Calculated properties

| Compound | Space group | System | Functional | Remark | Result |
|---|---|---|---|---|---|
| monoclinic ZrO2 | P21/c | Ti on Zr's site next to interstitial F, in its lowest form at each charge | r2SCAN meta-GGA | not checked against measurements | lowest principal value of the elastic dipole tensor for q = -1, EF = E_VBM (positive = expansive) -6.5 eV; median eigenvalue of Pij for q = -1 and EF = Ev (positive = lattice expansion) -3.9 eV; highest elastic dipole principal value for the defect with charge -1, Fermi level at the top of the valence band (expansion positive) 0.2 eV |
| inward fluorine diffusion at ScSi(010) (Sc-terminated) | - | axes c < a < b, the most weakly bound atom of an adsorbed layer of 10.3 F atoms/nm² (6 per cell), with the others left on the surface, from its most stable site up to 2.15 Å deep to that 2.15 to 4.3 Å deep | rev-vdW-DF2 | not checked against measurements; metastable, as a structure with another adatom moved lies lower; a whole plane shifted sideways, so it may depend on the slab's size; a lower minimum on the outer side makes the barrier from there higher; the saddle leads to a state with a displaced host atom; the saddle leads to a state with another adatom moved | overall activation energy (no ZPE) 1.19 eV; ZPE correction to the activation energy -0.01 eV; preexponential factor A at 300 °C 2.9e+12 s⁻¹ |
| gallium monophosphide | #216 | Zn_Ga at the Ga core of the Lomer edge dislocation, Burgers vector 1/2⟨110⟩, line along ⟨110⟩, glide plane (001), core structure: 5/7 ring, one defect per 15.4 Å of line | r2SCAN meta-GGA | this method missed its lab check in Si; may be much too strong, as the cell's other dislocations add to the shear; includes the potential of a charged line, which depends on the cell; the crystal between the cell's cores is strongly sheared | binding energy to the dislocation in charge state -1 (positive = attractive) 0.06 eV |
| a-InGaZnO (In:Ga:Zn = 3:1:2) | - | In atom (bonded to 6 O; 3.87 Å from the defect) at an O vacancy (charge 0; the missing O was bonded to 1 In and 2 Zn; nearest metals Zn at 1.7 Å, Zn at 1.8 Å, In at 1.8 Å, In at 3.2 Å and Ga at 3.5 Å) | r2SCAN meta-GGA | such values missed their lab check, which had only other elements; a learned potential made the glass | nuclear quadrupole interaction constant C_Q(¹¹⁵In) -107 MHz; EFG asymmetry parameter η 0.59 |
| gaseous ZrCl3(hmds) | - | name: (bis(trimethylsilyl)amido)trichlorozirconium | ωB97X-D3(BJ) | - | shortest centre–ligand Zr–Cl bond distance 2.334 Å; maximum Zr–Cl distance (central atom to ligand) 2.356 Å; distance between the zirconium and nitrogen atoms 1.978 Å; minimum Cl-Zr-Cl angle 103 °; maximum Cl-Zr-Cl angle 118 °; smallest ∠(Cl–Zr–N) 107 ° |
| S_O near the a-HfO2/monolayer MoS2 interface | - | site in the amorphous HfO2 film, 5.5 Å off interface 2, CN = 3 (Hf) | TASK | one site in one model; not converged with the cell's size; its depth differs with its charge; the same calculation in HSE06 missed its lab check | thermodynamic charge transition level ε(+4/+2) relative to the valence band maximum of monolayer MoS2 1.03 eV; thermodynamic charge transition level ε(+2/0) relative to the valence band maximum of monolayer MoS2 1.55 eV |
| thermally activated (plasma-free) ALD of CoSi2 on CoSi2(111) with Si termination, exposures in the order Co(CH2CHCH2)(CO)3, SiHCl3, H2 | - | doses: 10 Pa for 2 s then 100 Pa for 10 s then 100 Pa for 10 s, with 5 s purges | a mean-field microkinetic model on optB88-vdW//rev-vdW-DF2 (worse than guessing on published processes) | this model missed its lab check; growth from the precursor alone may be false; the model has no sink for the precursor's carbon, so any that stays limits growth; saturation is unsure, as dense layers rebuild the surface; self-limited growth, off the film's composition, with solid C favoured | net per-cycle Co growth at 300 °C 1.9 atoms/nm²; net per-cycle Si growth at 300 °C 1.9 atoms/nm² |
| reaction SiF* + H* → HF* + Si* on Rh(100) | - | - | rev-vdW-DF2 | not checked against measurements | ΔEr (each adsorbed species calculated separately) 1.88 eV |
| MnCl2(10-14) | - | top Mn atom (originally bonded to 5 Cl) carrying 1 HCOO (the surface has 1 Cl fewer), 1.58 nm² cell | r2SCAN+rVV10 | - | Bader atomic charge of Mn 1.45 e; total ligand charge from Bader analysis -0.79 e; displacement of the Mn atom toward the vacuum 0.27 Å; smallest bond length linking the manganese atom to the surface 2.38 Å; number of remaining Mn–surface bonds 4 |
| amorphous TiSi with one Ti atom replaced by Sb | - | site average | r2SCAN meta-GGA | not checked against measurements; a learned potential made the glass; some hops differ from the host atom's; sites were chosen for an easy hop of the host's atom | E_bind to an adjacent Ti vacancy (> 0 for attraction) -0.07 eV |
| V_O + S near the interface of a-HfO2 on a-In2O3 | - | at a depth of 0.6 Å in amorphous In2O3 from interface 1 | HSE06 hybrid DFT | one site in one model; the passivant doesn't stay bonded at the defect | total spin magnetization in charge state +6 0.00 Bohr magnetons; shortest bond length of the S atom, to O, charge state +6 1.522 Å; IAO charge of the S atom, charge state +6 1.70 e |
| individual Mo adatom at the Os(0001) B-step with triangular microfacets | - | - | transition-state theory on PBEsol with r2SCAN+rVV10's prefactor | the same calculation in r2SCAN+rVV10 missed its lab check on barriers | k_edge per path for hopping along the step foot (T = 25 °C) 0.029 s⁻¹; k_edge per path for hopping along the step foot (T = 100 °C) 18 s⁻¹; k_edge per path for hopping along the step foot (T = 250 °C) 27000 s⁻¹; k_edge per path for hopping along the step foot (T = 400 °C) 1.6e+06 s⁻¹ |
| copper | #225 | pair of substitutional Co and F atoms on the Cu sublattice, 2.12 Å pair in a 108-site cell, parent sites 2.53 Å apart, 2 host atoms common to both first shells | r2SCAN meta-GGA | this method missed its lab check on indium's pairs in Cu and Ag; a lower filling of the d orbitals may be missing | binding energy Eb (positive values indicate an attractive interaction) 0.063 eV |
| interstitial Al in amorphous Ge2As3Se5 | - | in charge state +1, EF = (E_VBM + E_CBM)/2, averaged over the most favourable site per cell | DD-PBE0 on r2SCAN geometries | not checked against measurements; a learned potential made the glass; the guest binds to a flaw of the glass in some cells | solution energy relative to a free Al atom -4.43 eV |
| the aqueous cleavage of the B-O bond of B(OH)F-OSi(OH)3 (a cluster model of borosilicate glass) by two HF | - | 3 further explicit waters, etchant at 1 mol/L, its parts already together, associative path | ωB97M-V/SMD//B3LYP-D4 | this method missed its lab check | electronic energy of the reactant complex relative to the isolated reactants -42.3 kJ/mol; relative electronic energy of TS1 (B–F formation and H transfer, separated reactants set to zero) -28.2 kJ/mol; ΔE_elec of the intermediate (adduct) vs. separated reactants -85.8 kJ/mol; electronic energy of the post-reaction complex with respect to the separated reactants -103.6 kJ/mol |
| non-crystalline In-Zn oxide of metal composition In:Zn = 1:1 | - | O atom (bonded to 2 In and 2 Zn at 2.00 to 2.21 Å), quenched, defect-free, sample ID 7 | LAK on r2SCAN geometries | such values missed their lab check; a learned potential made the glass | ¹⁷O quadrupole coupling C_Q (eQV_zz/h) 3.52 MHz |
| a shorted capacitor of polar (Pca21) Hf0.5Zr0.5O2 (001) between Mo(110) electrodes | - | 8 cation planes thick, ordered alloy, bcc Mo strained to fit the film, abrupt single-domain model, polarization counted from cubic fluorite, with Zn in place of all the outermost cations and 1 O removed for each outermost cation at its top interface, polarized toward the top interface, planes counted from the interface that the polarization points away from | r2SCAN+rVV10 | not checked against measurements; the film became distorted at an interface | mean Bader charge per cation in cation plane 7 2.64 e; mean Bader charge per cation in cation plane 8 0.70 e |
| gas-phase dissociative ionization e⁻ + GaCl2(hfac) → GaCl(hfac) + Cl⁺ + 2 e⁻ | - | hfac: hexafluoroacetylacetonato | ωB97M-V//ωB97X-D3(BJ) | not checked against measurements | thermochemical threshold at 0 K 17.37 eV |
| tungsten silicide | #139 | Si vacancy | RPBE + transition-state theory with r2SCAN vibrations | the same calculation in r2SCAN missed its lab check on diffusion in compounds | lg D of the defect itself, ⊥ c, 300 °C, D in cm² s⁻¹ -7.3 |
| non-crystalline In-Ga oxide of metal composition In:Ga = 2:1 | - | O atom (neighbours Ga at 1.89 Å (which has 5 O), In at 2.11 Å (5 O), In at 2.27 Å (6 O), In at 2.40 Å (6 O)), defect-free, melt-quenched sample 8, broadened by 1 eV, energy scale aligned to the experimental peak of ZnO | LAK with a full core hole on r2SCAN geometries | such values missed their lab check; a learned potential made the glass | onset energy of the oxygen K-edge NEXAFS spectrum at the 0.25 Mb level 531.88 eV; center of gravity of the O K-edge absorption from 528 to 548 eV 538.48 eV; O K-edge XAS peak position (1st of 3 peaks) 534.7 eV; energy of the 2nd of 3 maxima in the oxygen K-edge X-ray absorption spectrum 536.9 eV; hν at O K-edge XAS peak 3 of 3 538.8 eV |
| single Ge interstitial in H-free a-SiOC containing 9% C | - | in charge state +2, EF = (E_VBM + E_CBM)/2, averaged over the most favourable site per cell | PBEsol on r2SCAN geometries | not checked against measurements; the glass is a bond-switching model | insertion energy relative to bulk Ge 2.64 eV; solution energy relative to a free Ge atom -1.51 eV |
| Pb-doped Σ5 (210)[001] symmetric tilt grain boundary of bcc Mo | - | one segregated atom for every 0.89 nm² of boundary | RPBE | only its sign in r2SCAN was checked against measurements | solute-induced change in the work of separation per solute atom in the Rice-Wang model, solute staying where cleavage leaves it (negative = embrittling) -1.94 eV |
| anatase (titanium(IV) oxide) | - | substitutional Mg on the Ti site adjacent to substitutional Y on the Ti site, lowest-energy configuration for each charge state | HSE06 hybrid DFT | the pair may not be bound; not checked against measurements | lowest principal value of the elastic dipole tensor for q = -3, EF = E_VBM (positive = expansive) 20.1 eV; median eigenvalue of Pij for q = -3 and EF = Ev (positive = lattice expansion) 32.8 eV; highest elastic dipole principal value for the defect with charge -3, Fermi level at the top of the valence band (expansion positive) 34.5 eV |
| free-standing (100) slab of polar orthorhombic (Pca21) ZrO2 with 6 cation layers | - | polar c direction, nothing adsorbed, each 51 Å² 1×2 cell with 1 O vacancy and 2 Ga in place of Zr, Ga in the second cation plane from the top | r2SCAN+rVV10 | this method missed its lab check; includes the doped film's leaving its phase; the doped film is only metastable with the dopants in the middle | E_seg(Ga) vs. slab center, negative means segregation is favored -0.608 eV per Ga |